Calculated properties

Q: What does r²SCAN give for Ni<sub>7</sub>PdS<sub>16</sub> (R-3, no. 148)?
A: The formation enthalpy is -0.39 eV/atom.

Q: What does r²SCAN give for DyMn<sub>2</sub>SiC (Cmcm, no. 63)?
A: The formation enthalpy is -0.52 eV/atom.

Task: estimate the r²SCAN+rVV10 result for Sr<sub>2</sub>TaO<sub>3</sub>N (Immm, no. 71).
Answer: formation enthalpy -2.81 eV/atom

Task: estimate the r²SCAN+U result for Sc<sub>2</sub>Ti<sub>2</sub>O<sub>7</sub> (C2/m, no. 12).
Answer: formation enthalpy -3.58 eV/atom